compound, space group, functional, K_0 [GPa]
Co1 Ir4 Zn1, P4/mmm, PET-OMat-S (machine-learned potential), 241